Simulation summary

| compound | system | theory | remark | BE(N 1s) relative to the Fermi edge with single-line experimental calibration [eV] |
|---|---|---|---|---|
| pristine copper (111) substrate | N atom (bonded to 2 C and Zr, and to Cu of the surface; one of 2 alike) of intact adsorbed Zr(NMe2)4, at a coverage of 0.67/nm² | RPBE ΔSCF on r2SCAN+rVV10 geometries | its lab check passed, but had no case like this | 398.25 |